Computed values

1. Cl2I4Rb2Tc (No. 12), (110) surface plane, film thickness 6.1 Å: DFT-PBEsol surface energy 0.07 J/m2
2. Cu2MgY2 (No. 127), (100) surface plane, film thickness 11.4 Å: r²SCAN+SOC surface energy 1.32 J/m2
3. AgBiIn (No. 216), (110) surface plane, film thickness 9.6 Å: HSE03 (remark: doubtful: it includes the strain energy of another functional's geometry) surface energy 0.40 J/m2
4. AgLaY4 (No. 123), (101) surface plane, film thickness 10.4 Å: mBEEF (remark: doubtful: it includes the strain energy of another functional's geometry) surface energy 1.00 J/m2